First-principles data

Ge3Se2Te(010) surface [P21/m], film 6.1 angstroms in thickness | hybrid DFT (HSE06) | conduction band minimum below the vacuum level: 4.22 eV
Ga4AlN2P3(11-20) surface [R3m], film 3.6 angstroms in thickness | PET-OMAD-S (machine-learned potential) | specific surface energy: 0.50 J/m2